Computed values

Compound & Space group & Method & Remark & net spin moment [Bohr magnetons per atom] \\
\hline
tetragonal HfMgPt$_2$Sb$_2$ & #115 & r2SCAN+rVV10 & - & 0.00 \\
monoclinic Al$_4$CaLaRh$_2$ & #11 & PBEsol & - & 0.00 \\
tetragonal CsNb$_{16}$Sb$_8$Ta$_{28}$ & #123 & r2SCAN & - & 0.00 \\
orthorhombic K$_2$S$_3$SbSe$_2$V & #62 & r2SCAN+rVV10 & - & 0.00 \\
LiVO3 & P-1 & r2SCAN+U & - & 0.00 \\
trigonal Ca$_5$Cd$_4$FHO$_9$ & #164 & HSE06+D3 & - & 0.00 \\
hexagonal Mo$_3$N$_6$Sc & #182 & r2SCAN & - & 0.00 \\
monoclinic Ba$_2$O$_9$Sr$_3$ & #12 & r2SCAN & - & 0.00 \\
Rh2Pd6ZnIn7 & Fd-3m & r2SCAN+rVV10 & - & 0.00 \\
CaTh(PO4)2 & Pnma & r2SCAN & - & 0.00 \\
BiGaF8 & P-1 & HSE06+D3 & - & 0.00 \\
NaMgPO4 & Pnma & r2SCAN & - & 0.00 \\
monoclinic PSeSi & #5 & r2SCAN+rVV10 & - & 0.00 \\
monoclinic N$_4$O$_8$Rb$_3$Ti$_8$ & #11 & r2SCAN & - & 0.00 \\
monoclinic CuNb$_3$O$_8$ & #11 & r2SCAN+U+rVV10 & - & 0.00 \\
tetragonal Mo$_2$N$_3$Nb$_2$ & #139 & r2SCAN & - & 0.00 \\
monoclinic Ba$_8$Fe$_3$MnS$_{16}$ & #6 & r2SCAN+rVV10 & the magnetic order is undecided & 0.22 \\
tetragonal Al$_2$GeTe & #122 & HSE06 & - & 0.00 \\
rhombohedral MgO$_2$Zn & #166 & HSEsol & - & 0.00 \\
monoclinic AgCl$_{24}$Li$_6$Pb$_8$ & #5 & HSEsol & - & 0.00 \\
orthorhombic La$_2$NiS$_2$Sr & #63 & r2SCAN & - & 0.00 \\
CdClF & R-3m & HSE06+D3 & - & 0.00 \\
trigonal K$_{11}$N$_{36}$Zr$_{24}$ & #162 & r2SCAN & - & 0.00 \\
CaHf(BO3)2 & R-3 & r2SCAN & - & 0.00 \\